1. NiAs-type SnPt (space group P6<sub>3</sub>/mmc, no. 194), +2% [11-20] uniaxial strain: WC density of states at the Fermi level 0.389 states/eV per atom, mean Fermi velocity 9.361 10⁵ m/s
2. Al<sub>5</sub>Rh<sub>2</sub>Ru<sub>3</sub> (space group P4/mmm, no. 123), -1% isotropic strain within the (100) plane: PBE (remark: doubtful: the k-mesh, or the interpolation on it, may be too coarse) density of states at the Fermi level 0.570 states/eV per atom